DFT results

an O vacancy near the interface of amorphous HfO2 on amorphous InGaZnO4, 0.8 Å into the amorphous InGaZnO4 from interface 1; HISS (remark: one site in one model; one charge is only metastable; the glass itself may hold the carrier; a nearby site is lower; a lower state of another sort isn't counted; includes a wider rearrangement of the stack; a lower structure may be missing; the same calculation in HSE06 missed its lab check); transition level above valence band of amorphous InGaZnO4 (+2/0): 4.30 eV
N-decorated O vacancy near the interface of amorphous SiO2 on amorphous InGaZnO4, at a depth of 2.2 Å in amorphous InGaZnO4 from interface 2; TASK (remark: one site in one model; the glass itself may hold the carrier; the passivant doesn't stay bonded at the defect; includes a wider rearrangement of the stack; an unsure charge correction; the same calculation in HSE06 missed its lab check); transition level above valence band of amorphous InGaZnO4 (+5/+4): 0.26 eV; transition level above valence band of amorphous InGaZnO4 (+4/0): 0.92 eV
interstitial O near the a-Al2O3/a-InGaZnO4 interface, located 1.5 Å from interface 2 within a-InGaZnO4, at q = 0 bonded to 1 Al + 1 O, at q = -2 bonded to 1 Al + 2 In; HISS (remark: one site in one model; a metastable level in HSE06; includes a wider rearrangement of the stack; not converged with the cell's size; the same calculation in HSE06 missed its lab check); transition level above valence band of amorphous InGaZnO4 (-1/-2): 1.63 eV